{"compound": "otherwise hydrogen-terminated Si(001)-2×1 surface", "system": "reaction Si(SiH3)4(g) → Si(SiH3)3* + SiH3* (dissociative adsorption) at the two atoms of one dimer (bare Si and bare Si), 2.36 nm² cell", "method": "HSE06-D3(BJ)//r2SCAN+rVV10", "remark": "not checked against measurements", "reactant adsorption energy (negative if bound) [eV]": -0.89, "ΔE_rxn (separated reactants → product) [eV]": -3.24}
{"compound": "hydroxylated α-Al₂O₃(0001) (15.3 bridging OH nm⁻²)", "system": "reaction O-H* + GeCl4 → O-GeCl3* + HCl (first ligand exchange), 1.37 nm² cell", "method": "RPBE//r2SCAN+rVV10", "remark": "not checked against measurements", "reactant adsorption energy (negative if bound) [eV]": 0.24, "reaction energy from separated reactants to separated products [eV]": 0.99, "E(separated products) − E(separated reactants) at the best site found [eV]": 0.91}
{"compound": "clean β2(2×4) reconstruction of InAs(001)", "system": "reaction PH3(g) → PH2* + H* (dissociative adsorption; PH2 goes to the In atom and H to the As atom) at a threefold atom at the trench's edge and the dimer atom that it bears (bare In and bare As), 2.96 nm² cell", "method": "r2SCAN+rVV10", "remark": "not checked against measurements", "adsorption energy before reaction (negative if bound) [eV]": -0.67, "ΔE_rxn from the separated reactants to the product [eV]": -0.60}
{"compound": "hydroxylated α-cristobalite SiO₂(101) with 4.9 single silanols per nm²", "system": "reaction O-Mo(NtBu)2(NMe2)* + H2O → O-Mo(NtBu)(NHtBu)(NMe2)(OH)* (addition across a double bond; following O-H* + Mo(NtBu)2(NMe2)2 → O-Mo(NtBu)2(NMe2)* + HNMe2; the grafted Mo is bonded to one O of the surface), 1.63 nm² cell", "method": "r2SCAN+rVV10", "remark": "not checked against measurements", "adsorption energy before reaction (negative if bound) [eV]": -0.76, "ΔE_rxn from the separated reactants to the product [eV]": -0.61, "E(product, best site found) − E(separated reactants) [eV]": -0.78}